Simulation summary

SrPdCuSn2 (I-4m2); r2SCAN meta-GGA; lightness (L*): 70; CIE a*: 6; CIELAB b*: -7; C*: 9
CrSi2-type WAl<sub>2</sub>; r2SCAN meta-GGA; electric field gradient V<sub>zz</sub> at W: -1.47 ×10²¹ V/m²; EFG asymmetry (W): 0.08; electric field gradient V<sub>zz</sub> at Al: -2.32 ×10²¹ V/m²; EFG asymmetry (Al): 0.07; absolute value of the nuclear quadrupole coupling constant of aluminum: 8.22 MHz; highest nuclear quadrupole resonance frequency of aluminum: 2.46 MHz
monoclinic Ca<sub>2</sub>EuI<sub>6</sub> (C2/m, No. 12); r²SCAN+rVV10 shifted to the HSE06 gap; n at 589 nm along the indicatrix axis 39° from the crystallographic c axis: 1.87; index of refraction at 49° to the a-axis for a wavelength of 589 nm: 1.90; real part of the refractive index for E ∥ b at 589 nm: 1.91
Cs2RaP2O6 (R-3m); r2SCAN meta-GGA; shortest P–O bond length: 1.54 Å; shortest Ra–O bond length: 2.73 Å; shortest Cs–O bond length: 3.23 Å
cubic Ba<sub>2</sub>InRhO<sub>6</sub> (Fm-3m, No. 225); HSE06 hybrid DFT; calculated energy gap: 1.3 eV
hexagonal HfMn<sub>3</sub>B<sub>2</sub> (P6/mmm, No. 191); r2SCAN meta-GGA; unscreened Drude plasma energy: 3.93 eV; smallest principal value of unscreened ħω_p: 2.94 eV; ħω of the lowest plasmon: 14.98 eV; solar-weighted absorptance of an optically thick sample: 45 %; fraction of daylight transmitted by a 10-nm-thick film: 23 %; spectral extent of optical hyperbolicity: 0.00 eV
orthorhombic ScZr<sub>2</sub>Ir (Immm, No. 71); r2SCAN meta-GGA; lightness (L*): 80; CIE a*: -2; CIELAB b*: 3; C*: 4
tetragonal BaMg<sub>2</sub>InGa (I4mm, No. 107); r2SCAN meta-GGA; reflectivity at 450 nm: 47 %; reflectivity at 550 nm: 57 %; reflectivity at 633 nm: 60 %; reflectivity at 650 nm: 60 %
monoclinic Zn<sub>3</sub>Mn<sub>3</sub>O<sub>8</sub> (C2/m, No. 12); r²SCAN+U; calculated energy gap: 0.2 eV
MgZr2N (R3m); r2SCAN meta-GGA; free-carrier plasma frequency: 3.65 eV; rms band velocity at the Fermi level: 4.09 ×10⁵ m/s; ρ<sub>0λ</sub> product: 16.0 ×10⁻¹⁶ Ω m²; ħω_p,min: 3.10 eV; maximum Drude plasma frequency: 3.89 eV; product of resistivity and electron mean free path along the most favourable axis: 14.4 ×10⁻¹⁶ Ω m²
orthorhombic Na<sub>2</sub>UO<sub>2</sub>(P<sub>2</sub>O<sub>7</sub>) (Pna2<sub>1</sub>, No. 33); r²SCAN shifted to the HSE06 gap; a-axis refractive index at 589 nm: 1.70; real part of the refractive index for E ∥ b at 589 nm: 1.73; refractive index at 589 nm for light polarized along c: 1.69
Ta5Cu4Si4 (I4/m); r2SCAN meta-GGA; formation enthalpy: -0.5 eV/atom
Cs2AcScSe4 (P2/m); HSE06 hybrid DFT; calculated smallest valence-to-conduction band separation at the same k-point: 2.50 eV; calculated SOC-corrected band gap: 2.36 eV; calculated min. direct gap (incl. SOC): 2.36 eV
tetragonal Sr<sub>2</sub>PtGa<sub>3</sub>Al<sub>4</sub> (P-4m2, No. 115); r2SCAN meta-GGA; elastic stiffness constant C<sub>11</sub>: 111 GPa; elastic stiffness constant C<sub>12</sub>: 36.3 GPa; elastic stiffness constant C<sub>13</sub>: 51.2 GPa; elastic stiffness constant C<sub>33</sub>: 121 GPa; elastic stiffness constant C<sub>66</sub>: 35.7 GPa
EuRbPSe4 (P21/m); r²SCAN+rVV10; conduction-band effective mass along b: 0.72 m₀; electron effective mass at 11° from [10−1]: 1.1 m₀; electron effective mass at 8° from [101]: 1.6 m₀
cubic Sr<sub>2</sub>ScSnO<sub>6</sub> (Fm-3m, No. 225); r2SCAN meta-GGA; Sr 4d contribution to N(E<sub>F</sub>) in states per eV per Sr atom: 0.038; Sc 3d contribution to N(E<sub>F</sub>) in states per eV per Sc atom: 0.014; Sn 5s contribution to N(E<sub>F</sub>) in states per eV per Sn atom: 0.00; Sn 5p contribution to N(E<sub>F</sub>) in states per eV per Sn atom: 0.010; O 2p contribution to N(E<sub>F</sub>) in states per eV per O atom: 0.69
orthorhombic Na<sub>2</sub>InVF<sub>8</sub> (Cmmm, No. 65); r²SCAN+U; net magnetic moment μ: 0.2 Bohr magnetons per atom
CaHfF6 (Fm-3m); r2SCAN meta-GGA; volume: 19 Å^3/atom
monoclinic C<sub>12</sub>H<sub>8</sub>MoN<sub>2</sub>O<sub>4</sub>Zn (P2<sub>1</sub>/m, No. 11); r²SCAN+rVV10; E<sub>hull</sub>: 165 meV/atom; E<sub>coh</sub> per atom: 5.41 eV/atom; ρ: 2.36 g/cm^3
tetragonal Sr<sub>3</sub>Cr<sub>2</sub>O<sub>6</sub> (I4/mmm, No. 139); HSE06 hybrid DFT; calculated energy gap: 1.3 eV
Ti4NbN (C2/c); r2SCAN meta-GGA; unscreened Drude plasma energy: 2.23 eV; smallest principal value of unscreened ħω_p: 2.01 eV; ħω of the lowest plasmon: 17.67 eV; solar-weighted absorptance of an optically thick sample: 41 %; fraction of daylight transmitted by a 10-nm-thick film: 22 %; spectral extent of optical hyperbolicity: 0.00 eV
orthorhombic AgCrO<sub>4</sub> (Cmcm, No. 63); r2SCAN meta-GGA; shortest Cr–O bond length: 1.64 Å; shortest Ag–O bond length: 2.05 Å
monoclinic Na<sub>2</sub>LiTiF<sub>6</sub> (P2<sub>1</sub>/c, No. 14); r²SCAN+U; electric field gradient V<sub>zz</sub> at Na: -0.64 ×10²¹ V/m²; EFG asymmetry (Na): 0.66; absolute value of the nuclear quadrupole coupling constant of sodium: 1.62 MHz; highest nuclear quadrupole resonance frequency of sodium: 0.866 MHz; electric field gradient V<sub>zz</sub> at Li: 0.065 ×10²¹ V/m²; EFG asymmetry (Li): 0.49
orthorhombic Y<sub>4</sub>AgSe<sub>3</sub> (Cmmm, No. 65); r2SCAN meta-GGA; shortest Ag–Y bond length: 2.90 Å; shortest Y–Se bond length: 2.90 Å
trigonal KTlUI<sub>6</sub> (P-31c, No. 163); r²SCAN+U; calculated energy gap: 1.3 eV
tetragonal Y<sub>4</sub>Mg<sub>3</sub>Pd (P4/mmm, No. 123); r2SCAN meta-GGA; optical dielectric constant (real part, 633 nm): -3.0; Im(ε) at 633 nm: 14
FeGeF4 (C2/c); r²SCAN+U+rVV10; elastic stiffness constant C<sub>46</sub>: -7.9 GPa
monoclinic YMnO<sub>3</sub> (P2<sub>1</sub>/c, No. 14); r²SCAN+U; m<sub>e</sub>*: 2.20 m₀
tetragonal LiCaAlSi<sub>2</sub> (I-4m2, No. 119); r2SCAN meta-GGA; optical dielectric constant (real part, 633 nm): 13; Im(ε) at 633 nm: 20
rhombohedral LaNiPt<sub>2</sub>Al<sub>4</sub> (R-3m, No. 166); r2SCAN meta-GGA; DOS at the Fermi level (SOC included): 0.56 per eV per atom; E<sub>coh</sub> (SOC): 5.03 eV/atom
TiCs2I2Cl4 (I4/mmm); r²SCAN+rVV10; Cs 5p orbital occupancy per atom: 6.0; normalized first moment of the occupied Cs 5p projected density of states about the VBM: -7.00 eV; Ti 3d orbital occupancy per atom: 2.5; I 5p orbital occupancy per atom: 5.4; normalized first moment of the occupied I 5p projected density of states about the VBM: -0.92 eV; Cl 3p orbital occupancy per atom: 5.5
tetragonal V<sub>2</sub>B (I4/mcm, No. 140); r2SCAN meta-GGA; V 3d contribution to N(E<sub>F</sub>) in states per eV per V atom: 0.78; B 2p contribution to N(E<sub>F</sub>) in states per eV per B atom: 0.058